Co5Fe3 (space group P3m1, #156), Au substitutional on Co (Au_{Co}) (site 1 of 5), x_Au = 20% by PBEsol → density of states within about 0.4 eV of the Fermi energy 1.289 states/eV per atom, spin polarization near the Fermi level -42.58 %, maximum local spin moment 2.631 Bohr magnetons
Al3PdLa3Si2 (space group P31m, #157), neutral interstitial N (N_{i}), 27-atom simulation cell by OFR2 → density of states within about 0.4 eV of the Fermi energy 0.445 states/eV per atom
Ga11ZnCu18Y6 (space group R32, #155) by PBEsol → density of states within about 0.4 eV of the Fermi energy 0.475 states/eV per atom
TiHf3Se4Te4 (space group P3m1, #156), neutral antisite Hf on the Te sublattice (Hf_{Te}) (site 4 of 4), 36-atom simulation cell by rVV10 → density of states within about 0.4 eV of the Fermi energy 0.519 states/eV per atom
Sn3Ge4Si5 (space group Cm, #8), Sb substitutional on Sn (Sb_{Sn}) (next to 2 Ge, 1 Si and 1 Sn), site fraction 1/6 by LDA → density of states within about 0.4 eV of the Fermi energy 0.211 states/eV per atom
Hf4Sb2AsP (space group P-3m1, #164), neutral As self-interstitial (As_{i}), 32-atom simulation cell by HISS → density of states within about 0.4 eV of the Fermi energy 0.269 states/eV per atom
SnGeIn4Se8 (space group R3m, #160) by LDA → density of states within about 0.4 eV of the Fermi energy 0.271 states/eV per atom
Ta2WTiC4 (space group Cmmm), neutral C vacancy (next to 2 Ta, 2 Ti and 2 W), 32-atom cell by r2SCAN → density of states within about 0.4 eV of the Fermi energy 0.315 states/eV per atom
Ni3CoMo4Ge4 (space group Pm, #6) by r2SCAN → density of states within about 0.4 eV of the Fermi energy 0.709 states/eV per atom, ΔE_mix vs. Pnma MoCoGe and Pnma MoNiGe 3.871 meV atom⁻¹
Pt7Ru5 (space group Cm, #8) by OFR2 → density of states within about 0.4 eV of the Fermi energy 1.047 states/eV per atom
Ga2InN2As (space group P3m1, #156), neutral Ga vacancy defect (Vac_{Ga}) (next to 1 N), 24-atom simulation cell by r2SCAN → density of states within about 0.4 eV of the Fermi energy 0.173 states/eV per atom
Ca7Sr (space group Fm-3m, #225) by HSEsol → density of states within about 0.4 eV of the Fermi energy 0.932 states/eV per atom